Computed values

- Y4CSb2 in I4/mmm: r²SCAN+rVV10 ΔE_f -0.98 eV per atom
- ZnPtMg2Ba in I4mm: r2SCAN imaginary dielectric function ε_2 (interband only) at 0.5 eV 103, imaginary dielectric function ε_2 (interband only) at 0.75 eV 72, imaginary dielectric function ε_2 (interband only) at 1 eV 38, imaginary dielectric function ε_2 (interband only) at 1.25 eV 23, imaginary dielectric function ε_2 (interband only) at 1.5 eV 19, imaginary dielectric function ε_2 (interband only) at 2 eV 9.8